α-cristobalite SiO2(101) with 4.9 single silanols per nm², O atom (in C2H5Cl2HfO2; bonded to H, C and Hf) of the adsorbed product of the step O-HfCl3* + glycol → O-HfCl2(OCH2CH2OH)* + HCl (earlier: HfCl4 binds at O-H and loses Cl as HCl), coverage 0.61 per nm² by r²SCAN ΔSCF on r²SCAN+rVV10 geometries (remark: not checked against measurements; the product may have lower forms) → core-level O 1s binding-energy shift (relative to O bonded to H and C in gaseous glycol, the mean over its unlike such atoms) 1.36 eV, initial-state part of the O 1s shift (relative to O bonded to H and C in gaseous glycol, the mean over its unlike such atoms) 2.45 eV, final-state (screening) part of the O 1s shift (relative to O bonded to H and C in gaseous glycol, the mean over its unlike such atoms) -1.09 eV
β-Si3N4(0001) with 6.0 Si-H and 6.0 NH per nm², O atom (in OH; bonded to H, and to Si of the surface; donating an H bond to N) of reacted atomic O (turned into OH (with H from the slab, on Si)), coverage 0.67 per nm² by r²SCAN ΔSCF on r²SCAN+rVV10 geometries (remark: not checked against measurements; other products may be lower) → core-level O 1s binding-energy shift (relative to O bonded to 2 H in gaseous H2O) -3.41 eV, initial-state part of the O 1s shift (relative to O bonded to 2 H in gaseous H2O) -0.69 eV, final-state (screening) part of the O 1s shift (relative to O bonded to 2 H in gaseous H2O) -2.72 eV
amorphous SiO2 film on amorphous InGaZnO4, O atom (bonded to 1 H at 0.97 Å, 2 Zn at 2.05 to 2.15 Å and 1 In at 2.30 Å; bonded to the added H; 5.2 Å into the amorphous InGaZnO4 from the interface) at interstitial H (charge +1; 6.0 Å into the amorphous InGaZnO4 from the interface) in a stack by HSE06 ΔSCF (remark: atoms' shifts narrowly missed their lab check; one small model of the interface) → core-level O 1s binding-energy shift (relative to the same atom without the defect) 2.23 eV
SiO2 on Si0.75Ge0.25(001) pseudomorphic to Si, O atom (bonded to 2 Si at 1.63 to 1.64 Å with an angle of 146°; 2.6 Å from the defect's centre; 4.5 Å into the amorphous SiO2 from the interface) at an O vacancy (charge 0; 3.0 Å into the amorphous SiO2 from the interface) in a stack by r²SCAN ΔSCF on HSE06 geometries (remark: atoms' shifts narrowly missed their lab check; one small model of the interface; the alloy is an ordered stand-in) → core-level O 1s binding-energy shift (relative to the mean line inside the amorphous SiO2 without the defect) -0.24 eV
amorphous InGaZnO4 of low density (5.24 g/cm³), O atom (of a hydroxyl; neighbours Ga at 1.96 Å (which has 5 O), Zn at 1.98 Å (4 O); H at 0.968 Å; 0.97 Å from the defect) at interstitial H (charge -1; as a hydroxyl; nearest metals Ga at 2.4 Å, Zn at 2.5 Å, Ga at 3.1 Å, Ga at 3.6 Å and Zn at 3.6 Å) by HSE06 ΔSCF on r²SCAN geometries (remark: a learned potential made the glass; it may ionize in a larger cell; metals trap two of the electrons, and in HSE06 such forms are almost never as stable as charge +1; includes a lasting rearrangement of the glass; without the cell's charged background, about 0.2 eV higher per unit of positive charge) → core-level O 1s binding-energy shift (relative to its element's mean in the defect-free film) 1.10 eV
amorphous Al2O3 on amorphous InGaZnO4, O atom (bonded to 4 Al at 1.77 to 2.11 Å; 4.1 Å from the defect's centre; 4.5 Å into the amorphous Al2O3 from the interface) at an O vacancy (charge +2; 0.4 Å into the amorphous Al2O3 from the interface) in a stack by HSE06 ΔSCF (remark: atoms' shifts narrowly missed their lab check; one small model of the interface; includes a wider rearrangement of the stack; atoms move off their sites) → core-level O 1s binding-energy shift (relative to the same atom without the defect) 1.51 eV
metal-insulator-metal stack of amorphous HfO2 and amorphous SiO2 with TiN(001) electrodes (oxygen excess of 1.7 nm⁻²), O atom (bonded to 2 Si at 1.62 Å with an angle of 128°; 4.3 Å into the amorphous SiO2 from the electrode's outer plane) in a stack by r²SCAN ΔSCF (remark: atoms' shifts narrowly missed their lab check; one small model of the interface; the shift's zero is unsure by a few tenths of an eV; includes this model's interface dipole) → core-level O 1s binding-energy shift (relative to the mean line 3 to 5.5 Å from the metal in the amorphous HfO2) 1.19 eV
SiO2/4H-SiC (polar faces, model 3), O atom (bonded to 2 Si at 1.61 to 1.66 Å with an angle of 145°; 3.6 Å from the defect's centre; 1.6 Å into the amorphous SiO2 from the interface at the C face (000-1) of 4H-SiC) at interstitial C (charge 0; 0.4 Å into the amorphous SiO2 from the interface at the C face (000-1) of 4H-SiC) in a stack by HSE06 ΔSCF (remark: atoms' shifts narrowly missed their lab check; one small model of the interface; a lower structure may be missing) → core-level O 1s binding-energy shift (relative to the same atom without the defect) -0.69 eV
In-Ga-Zn oxide (amorphous, 2:1:1 metal atomic ratio), O atom (neighbours Zn at 1.89 Å (which has 4 O), Zn at 1.96 Å (4 O), In at 2.09 Å (5 O), Zn at 2.19 Å (5 O); 2.5 Å from the defect) at an O vacancy (charge +2; the missing O was bonded to 3 In and 1 Zn; nearest metals In at 2.1 Å, In at 2.4 Å, Zn at 2.5 Å, In at 2.8 Å and Zn at 3.1 Å) by r²SCAN ΔSCF (remark: not checked against measurements; a learned potential made the glass; includes a lasting rearrangement of the glass; without the cell's charged background, about 0.2 eV higher per unit of positive charge) → core-level O 1s binding-energy shift (relative to its element's mean in the defect-free film) -0.28 eV
bare W(110), O atom (in C5MoO5; bonded to C, and to 2 W of the surface) of the adsorbed product of the step Mo(CO)6 → Mo(CO)5* + CO*, coverage 0.88 per nm² by RPBE ΔSCF on r²SCAN+rVV10 geometries (remark: not checked against measurements; the product may have lower forms) → core-level O 1s binding-energy shift (relative to O bonded to C in gaseous hexacarbonylmolybdenum, after adding the adsorbate-free surface's work function) -3.43 eV
SiO2 on Si(001) (model 2), O atom (bonded to 2 Si at 1.62 to 1.63 Å with an angle of 149°; 5.1 Å into the amorphous SiO2 from the interface) in a stack by HSE06 ΔSCF (remark: atoms' shifts narrowly missed their lab check; one small model of the interface) → core-level O 1s binding-energy shift (relative to the mean line inside the amorphous SiO2) 0.05 eV
amorphous HfO2 between TiN(001) electrodes with 5.2 more O per nm², O atom (bonded to 3 Hf at 2.08 to 2.21 Å; 2.0 Å from the defect's centre; 5.0 Å into the amorphous HfO2 from the electrode's outer plane) at an O vacancy (4.2 Å into the amorphous HfO2 from the electrode's outer plane) in a stack by r²SCAN ΔSCF (remark: atoms' shifts narrowly missed their lab check; one small model of the interface; the stack has a lower, rebuilt form; includes a wider rearrangement of the stack) → core-level O 1s binding-energy shift (relative to the same atom without the defect) -0.11 eV
adsorbate-free Ru (0001) facet, O atom (in Cl2MoO; bonded to Mo, and to Ru of the surface) of the adsorbed product of the step MoO2Cl2 → MoOCl2* + O*, coverage 0.99 per nm² by r²SCAN ΔSCF on r²SCAN+rVV10 geometries (remark: not checked against measurements; the product may have lower forms) → core-level O 1s binding-energy shift (relative to O bonded to Mo in gaseous MoO2Cl2, after adding the adsorbate-free surface's work function) -3.18 eV, initial-state part of the O 1s shift (relative to O bonded to Mo in gaseous MoO2Cl2, after adding the adsorbate-free surface's work function) -0.07 eV, final-state (screening) part of the O 1s shift (relative to O bonded to Mo in gaseous MoO2Cl2, after adding the adsorbate-free surface's work function) -3.11 eV
m-HfO2(001) between two TaN(001) contacts, O atom (bonded to 3 Hf at 2.00 to 2.12 Å; 3.4 Å into the monoclinic HfO2(001) from the electrode's outer plane) in a stack by LAK ΔSCF on r²SCAN geometries (remark: atoms' shifts narrowly missed their lab check; one small model of the interface; the stack has a lower, rebuilt form; the shift's zero is unsure by a few tenths of an eV) → core-level O 1s binding-energy shift (relative to the mean line 3 to 5.5 Å from the metal in the monoclinic HfO2(001)) -0.41 eV
bare Si0.5Ge0.5(100) slab with surface dimers buckled in a p(2 × 2) pattern, O atom (bonded to H and C, and to Si of the surface) of intact adsorbed MeOH, coverage 0.82 per nm² by r²SCAN ΔSCF on r²SCAN+rVV10 geometries (remark: not checked against measurements; one random arrangement of the alloy; less sure, as electrons probably drifted into a level that the hole pulls down) → core-level O 1s binding-energy shift (relative to O bonded to H and C in gaseous MeOH) 0.62 eV, final-state (screening) part of the O 1s shift (relative to O bonded to H and C in gaseous MeOH) -3.16 eV
In-Ga-Zn oxide (amorphous, 3:1:2 metal atomic ratio), O atom (neighbours In at 2.10 Å (which has 5 O), In at 2.19 Å (5 O), In at 2.20 Å (6 O), In at 2.22 Å (6 O)), defect-free, quenched sample 1 by r²SCAN ΔSCF (remark: not checked against measurements; a learned potential made the glass) → core-level O 1s binding-energy shift (relative to its element's mean in the defect-free film) 0.23 eV
chlorine-passivated Si(100)-2×1 surface with a single Cl on every dimer atom, O atom (bonded to Ru, and to Si of the surface; one of 2 alike) of intact adsorbed RuO4, coverage 0.85 per nm² by PBEsol ΔSCF on r²SCAN+rVV10 geometries (remark: not checked against measurements; at best metastable, as a reacted form is lower; a bond of the surface opens; less sure, as electrons probably drifted into a level that the hole pulls down) → core-level O 1s binding-energy shift (relative to O bonded to Ru in gaseous RuO4) -2.91 eV
pristine (010) facet of Pnma NiSi (smallest lattice constant b), O atom (bonded to 2 O) of intact adsorbed O3, coverage 0.89 per nm² by r²SCAN ΔSCF on r²SCAN+rVV10 geometries (remark: not checked against measurements; the thin slab distorts; the surface is metastable, as it has a lower form; at best metastable, as a reacted form is lower) → core-level O 1s binding-energy shift (relative to O bonded to 2 O in gaseous O3, after adding the adsorbate-free surface's work function) -9.86 eV, initial-state part of the O 1s shift (relative to O bonded to 2 O in gaseous O3, after adding the adsorbate-free surface's work function) -4.64 eV, final-state (screening) part of the O 1s shift (relative to O bonded to 2 O in gaseous O3, after adding the adsorbate-free surface's work function) -5.22 eV
In-Ga-Zn oxide (amorphous, 1:3:2 metal atomic ratio), O atom (neighbours Ga at 1.83 Å (which has 3 O), Ga at 1.94 Å (4 O), Zn at 2.07 Å (4 O); 1.97 Å from the defect) at an O vacancy holding one H (charge +1; as H on metal; the missing O was bonded to 3 Ga; nearest metals Ga at 1.7 Å, Ga at 1.9 Å, Ga at 2.0 Å, Zn at 3.5 Å and Zn at 3.5 Å) by HSE06 ΔSCF on r²SCAN geometries (remark: not checked against measurements; a learned potential made the glass; without the cell's charged background, about 0.2 eV higher per unit of positive charge) → core-level O 1s binding-energy shift (relative to its element's mean in the defect-free film) 0.19 eV
alpha-Al2O3, complex of an aluminum monovacancy and germanium substituting for aluminum (V(Al)–Ge(Al)), charge -2, atom: O with 2 Al at 1.80 Å and 1 Ge at 1.85 Å, 1.9 Å from the defect by r²SCAN ΔSCF (remark: such values missed their lab check) → core-level O 1s binding-energy shift (relative to the perfect crystal) -1.03 eV, initial-state part of the O 1s shift (relative to the perfect crystal) -0.94 eV, final-state (screening) part of the O 1s shift (relative to the perfect crystal) -0.09 eV
amorphous In-Zn oxide (In:Zn = 1:5), O atom (of a hydroxyl; neighbours Zn at 1.96 Å (which has 4 O), Zn at 1.97 Å (4 O); H at 0.967 Å; 0.97 Å from the defect) at interstitial H (charge -1; as a hydroxyl; nearest metals Zn at 2.4 Å, Zn at 2.4 Å, Zn at 2.6 Å, Zn at 2.8 Å and Zn at 2.9 Å) by LAK ΔSCF on r²SCAN geometries (remark: a learned potential made the glass; it may ionize in a larger cell; metals trap two of the electrons, and in HSE06 such forms are almost never as stable as charge +1; includes a lasting rearrangement of the glass; without the cell's charged background, about 0.2 eV higher per unit of positive charge) → core-level O 1s binding-energy shift (relative to its element's mean in the defect-free film) 1.47 eV
monoclinic HfO2 (space group P21/c), interstitial Hf, charge +4, atom: O with 4 Hf at 1.97 to 2.26 Å, 2.0 Å from the defect by HSE06 ΔSCF on r²SCAN geometries (remark: such values missed their lab check) → core-level O 1s binding-energy shift (relative to the same site in the perfect crystal) 1.94 eV, core-level O 1s binding-energy shift (relative to the mean over O's sites in the perfect crystal) 1.68 eV
amorphous gallium-zinc oxide (2:1 Ga:Zn), O atom (neighbours Ga at 1.87 Å (which has 4 O), Ga at 1.91 Å (4 O), Zn at 2.03 Å (4 O), Zn at 2.24 Å (4 O); 2.66 Å from the defect) at an O vacancy holding one H (charge +1; as H on metal; the missing O was bonded to 2 Ga and 2 Zn; nearest metals Ga at 1.8 Å, Zn at 2.1 Å, Ga at 2.4 Å, Zn at 2.6 Å and Ga at 3.4 Å) by HSE06 ΔSCF on r²SCAN geometries (remark: not checked against measurements; a learned potential made the glass; without the cell's charged background, about 0.2 eV higher per unit of positive charge) → core-level O 1s binding-energy shift (relative to its element's mean in the defect-free film) 0.79 eV
orthorhombic-phase Hf0.5Zr0.5O2 layer contacted on both sides by W(001), with oxygen added at 6.0 atoms nm⁻², O atom (bonded to 2 Hf at 2.02 to 2.17 Å and 1 W at 2.07 Å; 2.5 Å from the defect's centre; 1.9 Å into the orthorhombic Hf0.5Zr0.5O2 from the electrode's outer plane that the polarization points away from) at interstitial O (in the electrode's outer plane that the polarization points away from) in a stack by r²SCAN ΔSCF (remark: atoms' shifts narrowly missed their lab check; one small model of the interface; the stack has a lower, rebuilt form) → core-level O 1s binding-energy shift (relative to the same atom without the defect) -0.06 eV
TiN(001)/a-Al2O3/TiN(001) (+5.2 O/nm²), O atom (bonded to 4 Al at 1.82 to 2.14 Å; 4.6 Å from the defect's centre; 4.0 Å into the amorphous Al2O3 from the electrode's outer plane) at an O vacancy (1.9 Å into the amorphous Al2O3 from the electrode's outer plane) in a stack by r²SCAN ΔSCF (remark: atoms' shifts narrowly missed their lab check; one small model of the interface; the stack has a lower, rebuilt form) → core-level O 1s binding-energy shift (relative to the same atom without the defect) 1.15 eV
amorphous SiO2 layer contacted on both sides by Pt(111), O atom (bonded to 1 Si at 1.62 Å and 2 Pt at 2.13 to 2.14 Å; 1.5 Å outside the electrode's outer plane) in a stack by r²SCAN ΔSCF (remark: atoms' shifts narrowly missed their lab check; one small model of the interface; the stack has a lower, rebuilt form; the shift's zero is unsure by a few tenths of an eV) → core-level O 1s binding-energy shift (relative to the mean line 3 to 5.5 Å from the metal in the amorphous SiO2) -1.84 eV
bare MgO(100), O atom (bonded to C, and to Mg of the surface) of intact adsorbed HCOOH, coverage 0.71 per nm² by r²SCAN ΔSCF on r²SCAN+rVV10 geometries (remark: not checked against measurements; at best metastable, as a reacted form is lower) → core-level O 1s binding-energy shift (relative to O bonded to C in gaseous HCOOH) -3.80 eV, initial-state part of the O 1s shift (relative to O bonded to C in gaseous HCOOH) -2.26 eV, final-state (screening) part of the O 1s shift (relative to O bonded to C in gaseous HCOOH) -1.54 eV
amorphous Al2O3 on amorphous SiO2, O atom (bonded to 1 H at 1.00 Å and 2 Al at 1.77 to 1.80 Å; bonded to the added H; 1.2 Å into the amorphous Al2O3 from the interface) at interstitial H (charge +1; 0.4 Å into the amorphous Al2O3 from the interface) in a stack by PBEsol ΔSCF on HSE06 geometries (remark: atoms' shifts narrowly missed their lab check; one small model of the interface) → core-level O 1s binding-energy shift (relative to the mean line inside the amorphous Al2O3 without the defect) 2.47 eV, initial-state part of the O 1s shift (relative to the mean line inside the amorphous Al2O3 without the defect) 2.01 eV, final-state (screening) part of the O 1s shift (relative to the mean line inside the amorphous Al2O3 without the defect) 0.46 eV
monoclinic ZrO2(001) on amorphous SiO2, O atom (bonded to 3 Zr at 2.04 to 2.15 Å; 1.8 Å into the monoclinic ZrO2 from the interface) in a stack by PBEsol ΔSCF on HSE06 geometries (remark: atoms' shifts narrowly missed their lab check; one small model of the interface) → core-level O 1s binding-energy shift (relative to the mean line inside the monoclinic ZrO2) -0.10 eV, initial-state part of the O 1s shift (relative to the mean line inside the monoclinic ZrO2) -0.18 eV, final-state (screening) part of the O 1s shift (relative to the mean line inside the monoclinic ZrO2) 0.08 eV
amorphous In-Ga-Zn oxide (In:Ga:Zn = 1:1:4), O atom (neighbours Zn at 1.95 Å (which has 3 O), Zn at 1.95 Å (4 O), In at 2.17 Å (5 O), In at 2.29 Å (5 O); 3.07 Å from the defect) at an O vacancy holding one H (charge +1; as H on metal; the missing O was bonded to 4 Zn; nearest metals Zn at 1.9 Å, Zn at 2.1 Å, Zn at 2.4 Å, Zn at 2.8 Å and Zn at 2.9 Å) by r²SCAN ΔSCF (remark: not checked against measurements; a learned potential made the glass; without the cell's charged background, about 0.2 eV higher per unit of positive charge) → core-level O 1s binding-energy shift (relative to its element's mean in the defect-free film) 0.74 eV
HfO2/nitrided SiO2 on Si(001), O atom (bonded to 2 Si at 1.62 to 1.72 Å with an angle of 144°; 3.4 Å from the defect's centre; 1.2 Å into the amorphous SiO2 from the Si/SiO2 interface at the channel's lower face) at a Si dangling bond (backed by three Si) (charge -1; 0.2 Å into the Si from the Si/SiO2 interface at the channel's lower face) in a stack by PBEsol ΔSCF on HSE06 geometries (remark: atoms' shifts narrowly missed their lab check; one small model of the interface) → core-level O 1s binding-energy shift (relative to the same atom without the defect) -0.41 eV, initial-state part of the O 1s shift (relative to the same atom without the defect) -0.42 eV, final-state (screening) part of the O 1s shift (relative to the same atom without the defect) 0.01 eV
clean (110)-oriented NiAl surface, O atom (in CO; bonded to C) of reacted Cr(CO)6 (split into C5CrO5 (on Al and Ni) and CO (on Ni)), coverage 1.08 per nm² by r²SCAN ΔSCF on r²SCAN+rVV10 geometries (remark: not checked against measurements; other products may be lower) → core-level O 1s binding-energy shift (relative to O bonded to C in gaseous Cr(CO)6, after adding the adsorbate-free surface's work function) -2.76 eV, initial-state part of the O 1s shift (relative to O bonded to C in gaseous Cr(CO)6, after adding the adsorbate-free surface's work function) -0.20 eV, final-state (screening) part of the O 1s shift (relative to O bonded to C in gaseous Cr(CO)6, after adding the adsorbate-free surface's work function) -2.56 eV